Simulation summary

[PBEsol on HSE06 geometries] 4H-SiC [P63mc], Sc on Si's site next to interstitial C, 4H polytype, charge -2, spin 1/2, on the quasi-cubic site of Si, about Cs symmetry, nucleus: C with 4 Si at 1.86 to 1.94 Å, 2.69 Å from the atom with the most spin, mean of 2 alike: isotropic ¹³C hyperfine coupling a = 38.8 MHz, axial ¹³C hyperfine coupling b (A∥ = a + 2b) = 3.00 MHz, net spin on the atom (in its Voronoi cell) = 0.036 electrons
[DFT-HSE06] C [Fd-3m], Mo on C's site, charge -1, spin 1/2, about D2d symmetry, nucleus: C with 3 C at 1.50 Å and 1 Mo at 1.86 Å, 1.86 Å from the atom with the most spin, mean of 4 alike: isotropic ¹³C hyperfine coupling a = -13.8 MHz, axial ¹³C hyperfine coupling b (A∥ = a + 2b) = 0.65 MHz, net spin on the atom (in its Voronoi cell) = 0.019 electrons, net s spin on the atom (in its PAW sphere) = -0.002 electrons, net p spin on the atom (in its PAW sphere) = -0.012 electrons